Simulation summary

Within PBEsol, the band of the C-C stretch of CH3 bonded to C (mixed with the N-C stretch of CH2 bonded to C and N; rock of CH3 bonded to C; the lower in wavenumber of 2 such; one mode per cell) at the reacting site before the step O-H* + O-Hf(NEtMe)3* → (O)2Hf(NEtMe)2* + HNEtMe (earlier: Hf(NEtMe)4 binds at O-H and loses NEtMe as HNEtMe) on SiO<sub>2</sub> (amorphous, surface OH: 4.1 nm⁻²) (1.5 nm² cell) (remark: not checked against measurements; one small patch, and a learned potential made the glass) is found to have an integrated IR absorption intensity per cell, polarised along the surface normal of 20 km/mol.